First-principles data

gaseous Ca(OH), name: hydroxocalcium
functional: ωB97M-V//ωB97X-D3(BJ)
Ca 4s character of the orbital vacated on vertical ionization: 87 %
fraction of the orbital vacated by vertical ionization not spanned by the occupied free-atom shells: 11 %
r.m.s. radius of the orbital that loses an electron on vertical ionisation: 2.3 Å